Computed values

When SiH3 adsorbed on Ru(10-11) is calculated with rev-vdW-DF2 (remark: some starts fell apart, so it may be short-lived), the shortest bond from adsorbate Si to surface Ru is 2.35 Å, the shortest bond from adsorbate H to surface Ru is 1.73 Å and the longest Si-H bond length within the adsorbate is 1.76 Å.